Computed values

Calculations on Ta2Hf4RbN9 (C2/m) with r²SCAN yield a mass per unit volume of 8.24 g/cm^3 and a cohesive energy per atom of 6.87 eV per atom.
Calculations on RhSi (rhodium silicide) (Pnma) (elements: metals) with r²SCAN yield a formation energy E_f of the most favorable swap defect between two different elements of 3.96 eV.
With r²SCAN+rVV10, we obtain for GaSb5 (P3m1) an E_f of -0.02 eV per atom.
With G0W0 with spin-orbit coupling, we obtain for CdSiTe3 (C222_1) a calculated energy band gap of 2.01 eV.
With r²SCAN+rVV10, we obtain for Zr2S (Pnma) an E_f of -1.25 eV per atom.
Calculations on Pd4La3H12 (Im-3m) with r²SCAN yield a volume of 11.3 A^3/atom.
Calculations on Zn2Pt (Cmmm) with r²SCAN+rVV10 yield a calculated energy band gap of 0.00 eV.
Calculations on Al4MoNbY (I-4m2) with r²SCAN yield an E_f of -0.45 eV per atom.
With r²SCAN, we obtain for the (061) surface of ThCoGe2 (Cmcm) a ΔE_ads of undissociated H2 at the r²SCAN level of -0.30 eV.
With r²SCAN, we obtain for W7Ta (Im-3m) an E_f of -0.06 eV per atom.
With the RPA on formation and cohesion (on r²SCAN's orbitals), we obtain for InCaN (P4/nmm) a cohesive energy E_coh from ACFDT-RPA of 3.52 eV per atom.
With r²SCAN+rVV10, we obtain for GeSi14C15 (Cm) a volume of 10.4 A^3/atom.
Calculations on AlGa2S4 (P-3m1) with r²SCAN+rVV10 yield a mass per unit volume of 3.42 g/cm^3, an E_hull (compound itself excluded from the hull) of 20 meV per atom and a cohesive energy per atom of 4.10 eV per atom.
Calculations on Sn3Al2Zn3As8 (I-43m) with r²SCAN+rVV10 yield a mass per unit volume of 5.11 g/cm^3, an E_hull (compound itself excluded from the hull) of 46 meV per atom and a cohesive energy per atom of 3.26 eV per atom.
Calculations on a neutral O vacancy in triclinic CuWO4 (P-1) (O-rich) with r²SCAN yield a ΔE_f of 3.07 eV.
With r²SCAN+U, we obtain for the v_O⁰ defect in wolframite-type magnesium tungsten oxide (oxygen-rich environment) a ΔE_f of 5.60 eV.